{"compound": "Ni2PtAl3", "space_group": "P-3m1", "method": "r2SCAN", "compression modulus [GPa]": 184}
{"compound": "Cs2Li2SiO4", "space_group": "P-1", "method": "G0W0 with the Bethe-Salpeter equation (from r2SCAN)", "remark": "estimated for the indirect exciton, with the direct one at 6.14 eV", "computed G0W0+BSE optical gap [eV]": 5.99}
{"compound": "Ce2OsIr3", "space_group": "P63/mmc", "method": "PBE", "formation enthalpy [eV/atom]": -0.61}
{"compound": "KAgPtF6", "space_group": "P312", "method": "r2SCAN", "computed E_gap [eV]": 2.61}
{"compound": "Hf3Ir5B2", "space_group": "P4/mbm", "method": "PBE", "crystal density [g cm⁻³]": 17.23, "energy above the lowest-energy combination of other phases [meV/atom]": 89, "cohesive energy per atom [eV/atom]": 7.65, "DOS at the Fermi level [per eV per atom]": 0.29}
{"compound": "Lu2HfN3Cl", "space_group": "P-6m2", "method": "r2SCAN", "electronic part of the relative permittivity at the r²SCAN level": 5.61}
{"compound": "Sr2MgReO6", "space_group": "C2/m", "method": "PBE", "formation enthalpy [eV/atom]": -2.47}
{"compound": "EuPdGa", "space_group": "Pnma", "method": "r2SCAN", "compression modulus [GPa]": 74}